Computed values

formula, system, theory, length of the newly formed Ge–F bond in the product [Å], length of the newly formed Ge–H bond in the product [Å]
"Ge(100)-(2×1), with one OH and one H on each dimer, and every OH on the same side of the row", "etch step (*Ge)2(*GeH)Ge(OH) + HF(g) + H2O(g) → (*Ge)2GeF(OH) + *GeH2 + H2O(g) (HF breaking the Ge-Ge dimer bond, with H2O as the proton's relay), at the Ge that starts bonded to O at 1.80, Ge at 2.44, Ge at 2.45 and Ge at 2.51 Å, whose 2.51 Å bond breaks, 1.28 nm² cell", r²SCAN+rVV10, 1.77, 1.52